Calculated properties

Within HSE06-D3(BJ)//r2SCAN+rVV10, bis(dimethylamino)dimethylsilane adsorbed on amorphous SiO2 film surface with an areal OH density of 4.1/nm² (surface cell area 1.45 nm²) (remark: not checked against measurements; one patch of a glass that a learned potential made; the slab has a lower form) is found to have a molecular adsorption energy, E(surface + molecule) − E(surface) − E(molecule) of -1.28 eV.
Within RPBE//r2SCAN+rVV10, benzoic acid adsorbed on bare Ru(0001) (1.01 nm² cell) (remark: not checked against measurements) is found to have a molecular adsorption energy, E(surface + molecule) − E(surface) − E(molecule) of -0.38 eV.